Within r2SCAN, Y₅Si₄ in No. 14 is found to have a formation energy of -0.83 eV/atom.
Within r2SCAN, Cs₃IrH₆ in No. 225 is found to have a formation energy of -0.44 eV/atom.
MnRhCu₁₄ in No. 38 was studied in r2SCAN, where its formation energy equals -0.01 eV/atom.
Within r²SCAN+rVV10, Rb₃K₄NaCl₈ in No. 166 is found to have a formation energy of -2.24 eV/atom.
Y₃Zn₂Al in No. 123 was studied in r2SCAN, where its formation energy equals -0.41 eV/atom.
LiBa5GaN3F5 in Pnma was studied in r2SCAN, where its formation energy equals -2.46 eV/atom.
ZrPd₅Ge in No. 123 was studied in r2SCAN, where its formation energy equals -0.71 eV/atom.
ordered TaW₀.₈Mo₀.₂ in No. 123 was studied in r2SCAN, where its formation energy equals -0.12 eV/atom.